First-principles data

According to ωB97X-D3(BJ), Ta(CH3)2Cl3 + HCl → Ta(CH3)Cl4 + CH4 (gas-phase protonolysis) has a d(Ta-C) for the reacting bond of reactant 1 of 2.14 Å, a Mayer bond order of the first reactant's reacting tantalum–carbon bond of 1.11, a Ta partial charge in the first reactant (Hirshfeld scheme) of 0.65 e, a H–Cl interatomic distance for the bond undergoing reaction in the second reactant of 1.28 Å and a Mayer bond order of the second reactant's reacting hydrogen–chlorine bond of 0.99.